{"compound": "Hf3AlC2 MAX phase", "method": "DFT-r2SCAN", "formation energy per atom [eV atom⁻¹]": -0.9}
{"compound": "cubic Sc2IrCd", "space_group": "Fm-3m", "method": "DFT-r2SCAN", "average volume per atom [Å³/atom]": 19}
{"compound": "hexagonal Ti2InN", "space_group": "P63/mmc", "method": "DFT-PBE", "net magnetization [μB/atom]": 0.0}
{"compound": "trigonal KAsF6", "space_group": "P-31c", "method": "DFT-HSE06", "calculated direct band gap [eV]": 8.49, "crystallographic density D_x [g/cm³]": 2.57, "energy relative to the most stable decomposition products [meV per atom]": -232}